First-principles data

With DFT (PBE), we obtain for the (10-10) surface of TaN [P-62m] (6.0 Å film) (remark: doubtful: it includes the strain energy of another functional's geometry) a surface energy per unit area of 3.44 J/m^2. Experiment gives TaC (Fm-3m) a work function of 3.7 eV (in vacuum, approximate). With r2SCAN meta-GGA, we obtain for the (110) surface of TaC [F-43m] (17.0 Å film) a work function φ of 4.11 eV. Calculations on the (110) orthorhombic Co-Ni-Cu compound CoNi₂Cu surface [Pmm2] (6.0 Å thick film) with DFT (PBEsol) yield a density of states within about 0.2 eV of the Fermi energy of 1.232 states/eV per atom, a spin polarization near the Fermi level of -77.25 % and a highest spin moment of any atom of 1.765 Bohr magnetons. Calculations on a neutral Va_Ti center in tetragonal KLaTi₂O₆ (potassium lanthanum titanium oxide) [P4/mmm] (supercell size: 40 atoms, reference: pure elements) with MACE-MPA-0 (machine-learned potential) yield an E_form of 14.03 eV. Calculations on the (010) monoclinic GaAlAsP surface [Cm] (11.8 Å thick film) with r2SCAN meta-GGA yield a valence band maximum below the vacuum level of 5.57 eV. Calculations on a sheet of Sb4SSeTe4 [C2/m] (1 layer) with PBE+D3(BJ) yield a calculated minimum direct band gap of 0.972 eV. With DFT (PBEsol), we obtain for monoclinic WTeMo₂O₁₂ [Cm] an electron effective mass m* of 0.70 m_e. With r2SCAN meta-GGA, we obtain for the (11-20) alpha-LiAlO₂ surface [R-3m] (7.1 Å thick film) (remark: doubtful: it includes the strain energy of another functional's geometry) a surface energy per unit area of 2.33 J/m^2. Calculations on monoclinic Fe-Co-Pd-Ni compound Fe₃CoPdNi [Cm] with EAM (force field) yield a VRH shear modulus G of 43.08 GPa, a Young's modulus (Voigt–Reuss–Hill average) of 117.7 GPa, a VRH Poisson's ratio of 0.366, a v_L (polycrystal) of 4.772 km s⁻¹, an aggregate shear-wave velocity V_S of 2.196 km s⁻¹ and a Debye characteristic temperature from elastic data of 320.6 K. With DFT (PBE), we obtain for the (110) surface of HfTiRuCu [P4mm] (8.8 Å film) (remark: doubtful: it includes the strain energy of another functional's geometry) a surface energy per unit area of 1.76 J/m^2. With HSE06@PBE, we obtain for tetragonal SiGe₅ [I-4m2] a calculated minimum direct band gap of 1.001 eV. With r2SCAN meta-GGA, we obtain for a sheet of ScAgP2S6 [P-31c] (1 layer) an electron effective mass m* of 6.10 m_e.